DFT results

Formula  Space group  System  Method  Remark  Isotropic ⁹¹Zr hyperfine coupling a [MHz]
HfZrO4  Pc  C on O's site next to W on Hf's site, polar orthorhombic phase, Hf and Zr in alternate (001) planes, charge +1, spin 1/2, on the O site with 2 Hf and 1 Zr at a mean 2.11 Å, about C1 symmetry, nucleus: Zr with 6 O at 2.03 to 2.26 Å and 1 C at 2.36 Å, 2.36 Å from the atom with the most spin  PBEsol on HSE06 geometries  hardly checked against measurements for such a metal; this charge is never the stable one; the isotropic part is numerically unsure by about 3 MHz; the isotropic part lacks core polarization  2.51